With HSE, we obtain for magnesium metastannate (MgSnO3) (Pnma) a theoretical smallest valence-to-conduction band separation at the same k-point of 4.08 eV, a density ρ of 5.81 g/cm^3 and an energy relative to competing phases of 82 meV/atom.

Calculations on ordered In0.5GaAl0.5O3 (Pna2_1) with HSE yield a theoretical smallest valence-to-conduction band separation at the same k-point of 4.23 eV.

With r2SCANh, we obtain for gallium(III) selenide (Ga2Se3) (I4_1md) a theoretical smallest valence-to-conduction band separation at the same k-point of 2.87 eV, a theoretical electronic band gap Eg with SOC included of 2.78 eV, a density ρ of 4.46 g/cm^3 and an energy relative to competing phases of 9 meV/atom. As measured, Ga2Se3 (α, sphalerite, F-43m) has a smallest direct gap of 2.1 eV. As measured, Ga2Se3 (β, Cc) has a band gap of 2.04 eV (77 K, indirect, electroabsorption).

Calculations on CdZnSi2P4 (I-4) with HSE yield a theoretical smallest valence-to-conduction band separation at the same k-point of 2.13 eV.